Simulation summary

Formula, Case, Method, Remark, "Relative Gibbs energy of the post-reaction complex (25 °C, separated reactants as zero) [kJ/mol]"
"SiH2(OH)-GeH3 + HF2⁻ + NH4⁺ reaction (aqueous, Si-Ge cleavage, SiGe cluster model)", "explicit solvation by 3 extra waters, 1 molar etchant in preassociated form, associative channel", PBE0-D3(BJ)/SMD//B3LYP-D4, this method missed its lab check, -72.5
Si-Si bond-breaking attack of OH⁻(aq) on the SiH(SiH3)2-SiH3 cluster model of silicon, "without additional explicit water molecules, etchant 1 mol L⁻¹, associative route", ωB97M-V/SMD//B3LYP-D4, "this method missed its lab check; with so few waters the separated reactants lie too high, so the etchant seems too reactive", -82.8
hydrolytic cleavage of Si(CH3)(OH)2-OSiH3 (model cluster for low-k SiOCH) at its Si–O bond with the aid of H3PO4 in aqueous medium, "microsolvated by 3 extra waters, 1 mol/L etchant, associative route", r2SCAN-D4/SMD//B3LYP-D4, this method missed its lab check; a structure keeps a stray imaginary mode, 22.6
F⁻-induced Si–Si bond scission in the silicon model cluster Si(SiH3)(OH)2–SiH3 in water, "without additional explicit water molecules, etchant 1 mol L⁻¹, associative route", ωB97M-V/SMD//B3LYP-D4, "this method missed its lab check; with so few waters the separated reactants lie too high, so the etchant seems too reactive", -145.0
Sc-N bond breaking by H2O in the water-solvated Sc(OH)2(H2O)-NHSc(OH)2(H2O) cluster model of ScN, "model with 3 extra explicit waters, bond hydrolysis in pure water", ωB97M-V/SMD//B3LYP-D4, "this method missed its lab check; includes the metal's uptake of water; the metal may hold too few waters; forms with a further bridge, which can be much lower, were left out", -128.2
"aqueous Si(GeH3)F2-GeH3 + HF reaction (Si–Ge cleavage, SiGe cluster model)", "microsolvated by 3 extra waters, 1 mol/L etchant, associative route", LC-ωPBE-D3(BJ)/SMD//B3LYP-D4, this method missed its lab check, -78.8
"Hf–N bond-breaking step in wet etching of surface-oxidized hafnium nitride by aqueous H2O2 (HfF3-NHHf(OH)3 cluster, no O–O scission)", "microsolvated by 3 extra waters, 1 mol/L etchant, metal binds the entering ligand first", ωB97M-V/SMD//B3LYP-D4, "this method missed its lab check; includes the metal's uptake of water; the metal may hold too few waters; forms with a further bridge, which can be much lower, were left out", -255.9
Si-Si ring-bond scission of SiH2-SiH2 in cyclic SiH2(SiH2)5 by F⁻ in water (a-Si cluster model), "microsolvated by 3 extra waters, 1 mol/L etchant, associative route", LC-ωPBE-D3(BJ)/SMD//B3LYP-D4, this method missed its lab check, -11.4
Si–O bond scission in Si(CH3)(OH)2–OH (low-k SiCOH cluster model) by HF together with H3O⁺ in water, "explicit solvation by 3 extra waters, 1 molar etchant in preassociated form, associative channel", PBE0-D3(BJ)/SMD//B3LYP-D4, this method missed its lab check, -12.5
H2O2-induced oxidation in water of the Ge–Si linkage in a GeH2(SiH3)–SiH3 cluster representing SiGe, "stepwise oxidation mechanism, 6 additional explicit waters, etchant concentration 1 mol/L", r2SCAN-D4/SMD//B3LYP-D4, this method missed its lab check, -381.2
the aqueous cleavage of the Al-P bond of AlCl2(H2O)-PH2 (a cluster model of AlP) by HCl, "3 further explicit waters, etchant at 1 mol/L, its parts already together, a path on which the metal first binds the new group", DLPNO-CCSD(T)/CBS//B3LYP-D4 plus ωB97M-V/SMD solvation, this method missed its lab check; includes the metal's uptake of water; the metal may hold too few waters, -97.6
the aqueous cleavage of the Ti-N bond of Ti(OH)3-NHTi(OH)3 (a cluster model of the oxidised surface of a nitride of Ti) by two HF, "3 further explicit waters, etchant at 1 mol/L, its parts already together, a path on which the metal first binds the new group", ωB97M-V/C-PCM//B3LYP-D4, "this method missed its lab check; includes the metal's uptake of water; the metal may hold too few waters; forms with a further bridge, which can be much lower, were left out", -197.5